r²SCAN+SOC gives cubic TaRhCuGa(110) (F-43m) (d_slab = 10.8 Å) (remark: doubtful: it includes the strain energy of another functional's geometry) a specific surface energy of 1.96 J/m^2.
optPBE-vdW predicts that LiHoSe2 (R-3m) has a net magnetic moment μ of 1.00 μB/atom.
HSE06 gives orthorhombic Sr₂CdAs₂(100) (Cmc2₁) (d_slab = 6.6 Å) a valence band maximum below the vacuum level of 4.19 eV.
PBEsol predicts that orthorhombic Cu₃SbTe₄(110) (Pmn2₁) (d_slab = 11.1 Å) has a calculated band gap of 0.00 eV.
MACE-MPA-0 (machine-learned potential) predicts that monoclinic Au₂SnBi₂ (P2₁/m) has a mean atomic volume of 27.4 Å³ per atom.
HSE06 predicts that tetragonal Ba₂Sc₂Sb₂P (I4/mmm) (remark: doubtful: it includes the strain energy of another functional's geometry) has a ΔHf of -1.28 eV per atom.
r2SCAN gives Pdᵢ⁰ in hexagonal LaYPd₄Al₂ (P-6m2) (32-atom supercell) an electronic density of states near the Fermi level (within about 0.4 eV) of 0.515 states/eV per atom.
r2SCAN predicts that Sr_Ca⁰ (3-fold site) in triclinic Sr₂Ca₃Zn₂ (P-1) (35-atom supercell) has an average outward breathing displacement of the defect's nearest neighbours of 0.093 Å and a maximum change in position of a host atom of 0.145 Å.